{"compound": "ZnMgS₂", "space_group": "P4̄m2", "system": "(001) plane strained biaxially by +2%", "method": "r²SCAN", "energy relative to the unstrained cell [meV/atom]": 3.452, "mean in-plane stress, positive in tension [GPa]": 1.326}
{"compound": "Ga2Al2N3P", "space_group": "Cmm2", "system": "+1.5% biaxial strain in the (001) plane, other dimensions held", "method": "GGA-PBEsol", "energy relative to the unstrained cell [meV/atom]": 5.850, "mean in-plane stress, positive in tension [GPa]": 4.777}